When a neutral V_Pt center in trigonal Pt1 Rh2 (P-3m1) (periodic cell with 27 atoms) is calculated with PBEsol, the D(E) averaged from about 0.4 eV below to about 0.4 eV above EF is 1.450 states/eV per atom.
When Bi substituting for Ge in Cu2GeS3 (Imm2) (1 in 5) is calculated with r²SCAN, the D(E) averaged from about 0.4 eV below to about 0.4 eV above EF is 0.298 states/eV per atom.
We ran PBEsol on a Lu_Ba center in tetragonal Ba2 Ir1 O4 (I4/mmm) (substituted fraction x = 1/10) and found that its D(E) averaged from about 0.4 eV below to about 0.4 eV above EF is 0.433 states/eV per atom.
When Zn substituting for Fe (site 3 of 4) in Fe7Co5Pd2 (P4/mmm) (7.14% Zn) is calculated with r²SCAN, the D(E) averaged from about 0.4 eV below to about 0.4 eV above EF is 0.496 states/eV per atom, the spin polarization ratio near the Fermi energy is -51.17 %, the total spin moment per cell is 57.25 μB and the max. atomic spin moment ms is 3.118 μB.
When a neutral V_Mo center (site 4 of 5) in monoclinic Mo10 Ta1 (C2/m) (periodic cell with 33 atoms) is calculated with SG4, the D(E) averaged from about 0.4 eV below to about 0.4 eV above EF is 0.645 states/eV per atom.
We ran LDA on a Ga_Al center in tetragonal Al2 Y3 Zn1 (P4/mmm) (substituted fraction x = 1/8) and found that its D(E) averaged from about 0.4 eV below to about 0.4 eV above EF is 0.627 states/eV per atom.
When hexagonal Hf1 Te2 (P6_3mc) is calculated with r2SCAN+rVV10 (remark: doubtful), the D(E) averaged from about 0.4 eV below to about 0.4 eV above EF is 0.185 states/eV per atom.
We ran HSE06 on triclinic Bi3 Ca2 Zn2 (P-1) and found that its D(E) averaged from about 0.4 eV below to about 0.4 eV above EF is 0.065 states/eV per atom.
We ran LDA on an As_Al center (6-fold site) in trigonal Al3 Cu2 (P-3m1) (substituted fraction x = 1/18) and found that its D(E) averaged from about 0.4 eV below to about 0.4 eV above EF is 0.256 states/eV per atom.
We ran PBEsol on orthorhombic Ag1 Cu1 Pt6 Zn1 (Fmm2) and found that its D(E) averaged from about 0.4 eV below to about 0.4 eV above EF is 0.885 states/eV per atom and its Pt6Cu2Zn–Pt6Ag2Zn mixing energy (Fmmm endmembers as reference) is 14.52 meV per atom.
We ran LDA on trigonal Nb1 S8 Ta2 W1 (P3m1) and found that its D(E) averaged from about 0.4 eV below to about 0.4 eV above EF is 0.515 states/eV per atom.
When hexagonal Co3 N1 (P6_322) is calculated with r2SCAN+rVV10, the D(E) averaged from about 0.4 eV below to about 0.4 eV above EF is 0.993 states/eV per atom, the spin polarization ratio near the Fermi energy is -66.66 % and the max. atomic spin moment ms is 1.314 μB.
We ran PBEsol on In2AlAsSb2 (F222) and found that its D(E) averaged from about 0.4 eV below to about 0.4 eV above EF is 0.407 states/eV per atom.
We ran PBEsol on a neutral He_i center in triclinic C3 Cr2 Ta2 (P-1) (periodic cell with 35 atoms) (remark: doubtful: it relaxed to a cell whose proportions differ from the given one's by over 8%) and found that its D(E) averaged from about 0.4 eV below to about 0.4 eV above EF is 0.495 states/eV per atom.
We ran LDA+SOC on a neutral V_Al center in AuCu3-type PuAl3 (periodic cell with 32 atoms) (remark: not the ground state) and found that its D(E) averaged from about 0.4 eV below to about 0.4 eV above EF is 1.481 states/eV per atom, its total spin moment per cell is 36.73 μB, its max. atomic spin moment ms is 4.412 μB and its largest absolute orbital contribution to an atom's magnetic moment is 2.393 μB.
We ran r2SCAN+SOC on CrB-type ScSi and found that its D(E) averaged from about 0.4 eV below to about 0.4 eV above EF is 0.487 states/eV per atom.
We ran r²SCAN on a Ge_Sn center in cubic Ir1 Sn2 (Fm-3m) (12.5% Ge doping) and found that its D(E) averaged from about 0.4 eV below to about 0.4 eV above EF is 0.425 states/eV per atom.
When orthorhombic Ir4 La1 Mo11 (Immm) (small pair separation) is calculated with optB88-vdW (remark: doubtful: the cell's symmetry or starting geometry may have kept it from a lower structure), the D(E) averaged from about 0.4 eV below to about 0.4 eV above EF is 1.159 states/eV per atom.
When monoclinic S1 Se2 Sn3 Ta1 Te5 (Pm) is calculated with r2SCAN+rVV10, the D(E) averaged from about 0.4 eV below to about 0.4 eV above EF is 0.348 states/eV per atom and the TaSn3S6Se2–TaSn3Te6Se2 mixing energy (Pm endmembers as reference) is -3.252 meV per atom.
When an Ir_Co center (next to 6 Co, 3 Cu and 3 Ni) in rhombohedral Co4 Cu2 Ni1 (R3m) (25% Ir doping) is calculated with EV93, the D(E) averaged from about 0.4 eV below to about 0.4 eV above EF is 0.988 states/eV per atom, the spin polarization ratio near the Fermi energy is -52.43 %, the total spin moment per cell is 6.176 μB and the max. atomic spin moment ms is 1.782 μB.
When orthorhombic Au6 Ti1 Y1 (Pmm2) is calculated with MS0, the D(E) averaged from about 0.4 eV below to about 0.4 eV above EF is 0.454 states/eV per atom.
When a neutral V_Mg center (14-fold site) in monoclinic Al4 Ca1 Mg8 (C2/m) (periodic cell with 26 atoms) is calculated with PBEsol, the D(E) averaged from about 0.4 eV below to about 0.4 eV above EF is 0.420 states/eV per atom.
We ran r²SCAN on a neutral O_i center in tetragonal Ca2 Ge4 Ir3 Pd1 (P-4m2) (periodic cell with 30 atoms) and found that its D(E) averaged from about 0.4 eV below to about 0.4 eV above EF is 0.441 states/eV per atom.
When a neutral O_i center in rhombohedral Al3 Ge1 Pd3 Pt1 (R3) (periodic cell with 32 atoms) is calculated with r²SCAN, the D(E) averaged from about 0.4 eV below to about 0.4 eV above EF is 0.179 states/eV per atom.
When orthorhombic Si8 Ti7 V1 (Pmmm) is calculated with HISS+SOC, the D(E) averaged from about 0.4 eV below to about 0.4 eV above EF is 0.382 states/eV per atom.
We ran HSE06 on a Ga_Sn center (next to 3 Ge and 1 Sn) in triclinic Ge6 Si1 Sn5 (P1) (substituted fraction x = 1/10) and found that its D(E) averaged from about 0.4 eV below to about 0.4 eV above EF is 0.134 states/eV per atom.
When tetragonal In9 Mg2 Sr1 (P4/mmm) is calculated with r²SCAN (remark: doubtful), the D(E) averaged from about 0.4 eV below to about 0.4 eV above EF is 0.395 states/eV per atom.
When cubic As3 Ge1 V12 (Fm-3) is calculated with LDA, the D(E) averaged from about 0.4 eV below to about 0.4 eV above EF is 1.024 states/eV per atom.
We ran PBEsol on a Hf_Nb center in trigonal Nb1 S1 (P-3m1) (substituted fraction x = 1/18) and found that its D(E) averaged from about 0.4 eV below to about 0.4 eV above EF is 0.597 states/eV per atom.
We ran r2SCAN+SOC on a Ca_Sr center in rhombohedral Al1 Ga2 Pt4 Sr1 (R-3m) (substituted fraction x = 1/4) and found that its D(E) averaged from about 0.4 eV below to about 0.4 eV above EF is 0.351 states/eV per atom.
When orthorhombic Al1 Ca2 Ni4 Si3 (C222) is calculated with PBEsol, the D(E) averaged from about 0.4 eV below to about 0.4 eV above EF is 0.621 states/eV per atom.
We ran r²SCAN on Ag substituting for Ni in TbNiBC (P4/nmm) (1 in 8) and found that its D(E) averaged from about 0.4 eV below to about 0.4 eV above EF is 0.533 states/eV per atom, its spin polarization ratio near the Fermi energy is -52.93 %, its total spin moment per cell is 48.89 μB and its max. atomic spin moment ms is 6.000 μB.